According to transition-state theory on rev-vdW-DF2//r2SCAN+rVV10, the reaction SiH3CH3(g) → SiH2CH3* + H* (dissociative adsorption) at the two atoms of one dimer (bare Si and bare Si) on clean Si(001)-2×1 at an in-plane strain of +1.5% (2.44 nm² simulation cell) (remark: r2SCAN+rVV10 missed its lab check on barriers) has a log10 of the rate constant of crossing the barrier in s⁻¹ (from the adsorbed state, 400 °C) of 9.5 and a log10 of the rate constant of crossing the barrier in s⁻¹ (from the adsorbed state, 600 °C) of 10.1.